Calculations on S on O's site next to W on Hf's site in monoclinic HfO2 (P21/c) (charge 0, spin 1, on the O site with 3 Hf at a mean 2.08 Å, about C1 symmetry, nucleus: Hf with 6 O at 2.03 to 2.25 Å and 1 S at 2.53 Å, 3.49 Å from the atom with the most spin) with DFT-HSE06 (remark: hardly checked against measurements for such a metal; the isotropic part lacks core polarization) yield a principal component of A(¹⁷⁷Hf) with the smallest absolute value of 14.7 MHz, a principal component of A(¹⁷⁷Hf) with the second-largest magnitude of 15.0 MHz and a ¹⁷⁷Hf HFC principal value A$_{ii}$ (greatest in magnitude) of 16.8 MHz.